Calculated properties

When an ordered monolayer of the phosphonic acid C10H6F17O3P (R-PO(OH)2 → RPO3H* + ½ H2, R = 1H,1H,2H,2H-perfluorodecyl) on clean (100) facet of TiN (3.74 molecules per nm², 2 per cell) is calculated with BEEF-vdW on rev-vdW-DF2 geometries (remark: not checked against measurements), the reaction energy per molecule relative to the uncoated surface and gas-phase molecules (negative = favorable) is -3.41 eV and the work function Φ of the uncoated substrate is 3.14 eV.
When an ordered monolayer of the carboxylic acid C19H38O2 (R-COOH → RCOO* + ½ H2, R = octadecyl) on adsorbate-free Cu(100) surface (5.26 molecules per nm², 2 per cell) is calculated with BEEF-vdW on rev-vdW-DF2 geometries (remark: not checked against measurements), the reaction energy per molecule relative to the uncoated surface and gas-phase molecules (negative = favorable) is -1.66 eV and the work function Φ of the uncoated substrate is 4.74 eV.